{"formula": "LaIrPtP2", "sg": "P4/nmm", "xc": "r2SCAN", "plasma frequency ω_p [eV]": 4.20, "RMS Fermi velocity [×10⁵ m/s]": 5.57, "bulk resistivity × electron mean free path [×10⁻¹⁶ Ω m²]": 16.3, "lowest Drude plasma frequency [eV]": 2.80, "largest principal value of ω_p [eV]": 4.75, "ρ × λ (best axis) [×10⁻¹⁶ Ω m²]": 12.6}